amorphous SiO2 with 4.1 OH/nm², reaction O-H* + HfI4 → O-HfI3* + HI, 1.45 nm² supercell by r²SCAN+rVV10 (remark: one patch of a glass that a learned potential made; the slab has a lower form) → length of the new Hf-O bond in the product 1.91 Å